Calculated properties

1. Be2GeO4 (R-3): r2SCAN, at 300 K with vibrations volume at 300 K with vibrations by r2SCAN 9.54 Å³ per atom
2. CuIrTe2 (P-3m1): phonons alone in PBEsol, at 300 K mean free path of electrons at 300 K 11.3 nm
3. LiPd2Sn (Fm-3m): r2SCAN net magnetic moment 0.00 μB per atom
4. BeAl2SiO6 (P42/nmc), temperature: 300: r2SCAN lattice thermal conductivity in its best direction at 300 K by the Boltzmann equation in r2SCAN 45.27 W/(m K), mean lattice thermal conductivity with one isotope of each element at 300 K by the Boltzmann equation in r2SCAN 38.87 W/(m K), share of the heat-carrying phonons' scattering that is by four-phonon collisions at 300 K by the Boltzmann equation in r2SCAN 2.0 %, free path beyond which half of the heat is carried at 300 K by the Boltzmann equation in r2SCAN 90.9 nm, lattice thermal conductivity along a at 300 K by the Boltzmann equation in r2SCAN 45.27 W/(m K), lattice thermal conductivity along b at 300 K by the Boltzmann equation in r2SCAN 45.27 W/(m K)
5. PdAu3Be4 (R3): isotropic Eliashberg theory in PBEsol superconducting temperature by isotropic Eliashberg theory 1.4 K
6. NbWSi4 (P4/mmm): r2SCAN formation energy -0.37 eV per atom
7. rhombohedral copper scandium oxide, temperature: 300, grain: 20: r2SCAN+U lattice thermal conductivity in its best direction at 300 K by the Boltzmann equation in r2SCAN+U 31.55 W/(m K), mean lattice thermal conductivity with one isotope of each element at 300 K by the Boltzmann equation in r2SCAN+U 24.28 W/(m K), share of the heat-carrying phonons' scattering that is by four-phonon collisions at 300 K by the Boltzmann equation in r2SCAN+U 19.3 %, free path beyond which half of the heat is carried at 300 K by the Boltzmann equation in r2SCAN+U 58.9 nm, lattice thermal conductivity along a at 300 K by the Boltzmann equation in r2SCAN+U 19.96 W/(m K), lattice thermal conductivity along b at 300 K by the Boltzmann equation in r2SCAN+U 19.96 W/(m K)
8. Na2GeBrCl3 (Cm): r2SCAN+rVV10 density 2.82 g/cm³, energy above competing phases 23 meV/atom, cohesive energy 3.21 eV/atom
9. HfMn2Co3Sb3 (Imm2): r2SCAN bulk modulus 110 GPa
10. NaCoRh2O5 (Cmcm): r2SCAN+U shear modulus 58 GPa, Young's modulus 155 GPa
11. Tl5IBr8 (I-4): r2SCAN+rVV10 net magnetic moment 0.00 μB per atom
12. ZnHf2Zr3Ta2O16 (P-1): r2SCAN formation energy -3.36 eV per atom